Computed values

Task: estimate the HSE06 on r2SCAN geometries result for a Zn atom (bonded to 4 O; 3.74 Å from the defect) at an O vacancy (charge +2; the missing O was bonded to 3 Zn; nearest metals Zn at 1.8 Å, Zn at 1.9 Å, Ga at 3.0 Å, Ga at 3.1 Å and Ga at 3.2 Å) in amorphous Ga-Zn-O with Ga:Zn = 1:2 (remark: such values missed their lab check; a learned potential made the glass; includes a lasting rearrangement of the glass).
Answer: quadrupole coupling C_Q of ⁶⁷Zn 37.3 MHz

Q: What does RPBE//r2SCAN+rVV10 give for F/Ir(100) with 6.8 F atoms nm⁻² adsorbed on the originally clean surface (surface area of 1.18 nm² per cell) (remark: r2SCAN+rVV10 missed its lab check on level shifts)?
A: The work function is 5.89 eV and the change in work function from the unmodified surface is 0.49 eV.

Q: What does r2SCAN+rVV10 give for the band of the bend of CH bonded to two C and Hf (mixed with the C-C stretch of CH bonded to two C and Hf; the 4th highest in wavenumber of 6 such; 4 modes per cell) at the reacting site before the step O-Hf(C5H5)2Cl* + H2O → O-Hf(C5H5)2(OH)* + HCl (earlier: HfCp2Cl2 binds at O-H and loses Cl as HCl) on hydroxylated α-cristobalite SiO2(101) (single silanols, 4.9 OH/nm²) (in-plane cell area of 1.6 nm²) (remark: not checked against measurements)?
A: The infrared intensity (per cell, field normal to the surface) is 43 km/mol.

Q: What does PBEsol (partly with r2SCAN force constants) + T-matrix give for F on As's site in cubic BAs in F-43m (charge +1, 1 unpaired electron, F relaxed off the site) (remark: not checked against measurements; leaves out scattering by the defect's spin or reorientation; from a small supercell, whose images affect the defect strongly)?
A: The lowest resonant phonon-scattering frequency (sharp or broad, from the scattering phase shifts) is 3.2 THz.